Q: What does the study of doping limits (r2SCAN+rVV10, against HSE06's band edges) give for rhombohedral Sc4InN5 (No. 166)?
A: The lowest Fermi level attainable by p-type doping, referenced to the VBM is 0.08 eV and the E_CBM − E_pin for n-type doping is -0.45 eV.